First-principles data

| Crystal | Space group | Theory | Result | expt. |
|---|---|---|---|---|
| Tl2ZnI4 | P21 | DFT-r2SCAN | refractive index for light polarized along the b axis 2.200; index of refraction (polarization at polar angle 81° from z, azimuth 0° from x) 2.224; index of refraction (polarization at polar angle 9° from z, azimuth 180° from x) 2.255 | - |
| Ag₃PSe₄ | I4̄2m, tetragonal | DFT-r2SCAN | refractive index for light polarized perpendicular to the c axis 2.981; refractive index for light polarized along the c axis 2.985 | - |
| C₆H₁₅BrN₃NaO₃ | P31c, trigonal | DFT-r2SCAN | refractive index for light polarized perpendicular to the c axis 1.650; refractive index for light polarized along the c axis 1.618 | - |
| Ga₂TeSeS | Cc, monoclinic | DFT-r2SCAN | index of refraction (polarization at polar angle 63° from z, azimuth 0° from x) 2.572; refractive index for light polarized along the b axis 2.606; index of refraction (polarization at polar angle 27° from z, azimuth 180° from x) 2.714 | - |
| BaSrZnP₂ | Cmc2₁, orthorhombic | DFT-r2SCAN | refractive index for light polarized along the a axis 2.960; refractive index for light polarized along the b axis 2.923; refractive index for light polarized along the c axis 2.968 | - |
| LiScAs₂O₇ | C2, monoclinic | DFT-r2SCAN | refractive index for light polarized along the b axis 1.782; index of refraction (polarization at polar angle 67° from z, azimuth 0° from x) 1.791; index of refraction (polarization at polar angle 23° from z, azimuth 180° from x) 1.802 | - |
| CuAu-I GaAlAs₂ | - | DFT-r2SCAN | refractive index for light polarized perpendicular to the c axis 3.120; refractive index for light polarized along the c axis 3.118 | - |
| W₃MoSe₈ | P6̄m2, hexagonal | r²SCAN and r²SCAN+rVV10 | refractive index for light polarized perpendicular to the c axis 3.848; refractive index for light polarized along the c axis 2.536 | - |
| ZnBeSe₂ | Cm, monoclinic | DFT-r2SCAN | index of refraction (polarization at polar angle 85° from z, azimuth 0° from x) 2.437; refractive index for light polarized along the b axis 2.439; index of refraction (polarization at polar angle 5° from z, azimuth 180° from x) 2.465 | - |
| BaAg₂SnSe₂S₂ | C2, monoclinic | DFT-r2SCAN | index of refraction (polarization at polar angle 51° from z, azimuth 0° from x) 2.431; refractive index for light polarized along the b axis 2.607; refractive index for light polarized along the c axis 2.695 | - |
| CdZnSe₂ | Pmn2₁, orthorhombic | DFT-r2SCAN | refractive index for light polarized along the a axis 2.510; refractive index for light polarized along the b axis 2.539; refractive index for light polarized along the c axis 2.528 | - |
| MgHfO3 | R3c | DFT-r2SCAN | refractive index for light polarized perpendicular to the c axis 1.968; refractive index for light polarized along the c axis 1.942 | - |
| rhombohedral CsGeBr₃ | R3m, rhombohedral | r²SCAN and r²SCAN+rVV10 | refractive index for light polarized perpendicular to the c axis 2.261; refractive index for light polarized along the c axis 2.234 | - |
| Sr₂MgAs₂ | Cmc2₁, orthorhombic | r²SCAN and r²SCAN+rVV10 | refractive index for light polarized along the a axis 2.742; refractive index for light polarized along the b axis 2.693; refractive index for light polarized along the c axis 2.741 | - |
| KTbGeS₄ | P2₁, monoclinic | DFT-r2SCAN | index of refraction (polarization at polar angle 3° from z, azimuth 0° from x) 1.955; refractive index for light polarized along the b axis 2.196; index of refraction (polarization at polar angle 87° from z, azimuth 180° from x) 2.250 | - |
| ZnInAlTe3Se | P1 | DFT-r2SCAN | index of refraction (polarization at polar angle 57° from z, azimuth −131° from x) 2.722; index of refraction (polarization at polar angle 33° from z, azimuth 44° from x) 2.786; index of refraction (polarization at polar angle 88° from z, azimuth 137° from x) 2.849 | - |
| cristobalite-like GeSe2 | I-42d | r²SCAN and r²SCAN+rVV10 | refractive index for light polarized perpendicular to the c axis 2.605; refractive index for light polarized along the c axis 2.686 | GeSe2 (phase not stated): refractive index = 3.32 (at 589 nm, greatest principal value), refractive index = 2.65 (at 589 nm, least principal value) |
| TeOF₂ | P2₁, monoclinic | DFT-r2SCAN | index of refraction (polarization at polar angle 13° from z, azimuth 180° from x) 1.729; index of refraction (polarization at polar angle 77° from z, azimuth 0° from x) 1.764; refractive index for light polarized along the b axis 1.785 | - |
| alpha-AlAsO₄ | - | DFT-r2SCAN | refractive index for light polarized perpendicular to the c axis 1.596; refractive index for light polarized along the c axis 1.609 | refractive index = 1.591 (at 589 nm, in the basal plane), refractive index = 1.608 (alarsite, at 589 nm, along c) |
| MgInGaTe4 | I-4 | DFT-r2SCAN | refractive index for light polarized perpendicular to the c axis 2.775; refractive index for light polarized along the c axis 2.807 | - |
| C₁₂H₈CdN₂O₄S | P4̄2₁m, tetragonal | DFT-r2SCAN | refractive index for light polarized perpendicular to the c axis 1.546; refractive index for light polarized along the c axis 1.968 | - |
| KLaP₄O₁₂ | P2₁, monoclinic | DFT-r2SCAN | refractive index for light polarized along the b axis 1.593; index of refraction (polarization at polar angle 56° from z, azimuth 0° from x) 1.599; index of refraction (polarization at polar angle 34° from z, azimuth 180° from x) 1.611 | - |
| Y₄MgS₇ | Cm, monoclinic | DFT-r2SCAN | index of refraction (polarization at polar angle 35° from z, azimuth 0° from x) 2.448; index of refraction (polarization at polar angle 55° from z, azimuth 180° from x) 2.490; refractive index for light polarized along the b axis 2.545 | - |
| Mg₂ZnMoO₆ | R3, rhombohedral | DFT-r2SCAN | refractive index for light polarized perpendicular to the c axis 2.130; refractive index for light polarized along the c axis 1.964 | - |
| chalcopyrite LiGaTe₂ | - | DFT-r2SCAN | refractive index for light polarized perpendicular to the c axis 2.547; refractive index for light polarized along the c axis 2.648 | - |
| BiGaS3 | Ama2 | DFT-r2SCAN | refractive index for light polarized along the a axis 2.799; refractive index for light polarized along the b axis 2.342; refractive index for light polarized along the c axis 2.684 | - |
| NaI₃O₈ | P4̄, tetragonal | DFT-r2SCAN | refractive index for light polarized perpendicular to the c axis 1.992; refractive index for light polarized along the c axis 1.820 | - |
| KAg₂AsO₄ | I4̄2m, tetragonal | DFT-r2SCAN | refractive index for light polarized perpendicular to the c axis 1.959; refractive index for light polarized along the c axis 1.898 | - |
| YScO₂(O₂) | Cm, monoclinic | DFT-r2SCAN | refractive index for light polarized along the b axis 1.986; index of refraction (polarization at polar angle 23° from z, azimuth 0° from x) 1.995; index of refraction (polarization at polar angle 67° from z, azimuth 180° from x) 2.157 | - |
| LaYO₃ | C2, monoclinic | DFT-r2SCAN | index of refraction (polarization at polar angle 38° from z, azimuth 180° from x) 1.974; refractive index for light polarized along the b axis 1.975; index of refraction (polarization at polar angle 52° from z, azimuth 0° from x) 1.979 | - |
| TeSe₂O₆ | R3, rhombohedral | DFT-r2SCAN | refractive index for light polarized perpendicular to the c axis 2.332; refractive index for light polarized along the c axis 1.971 | - |
| ZnAs₂ | I4₁22, tetragonal | DFT-r2SCAN | refractive index for light polarized perpendicular to the c axis 3.721; refractive index for light polarized along the c axis 3.894 | - |